Computed values

At the SevenNet-l3i5 (machine-learned potential) level, Sc2BiAlO6 (P-6m2) (remark: without LO-TO splitting) shows a top optical phonon of 824 cm-1.
According to PBE, a freestanding sheet of WSSe (ε_biax = +1.5% in plane) (remark: without LO-TO splitting) has a top optical phonon of 404 cm-1.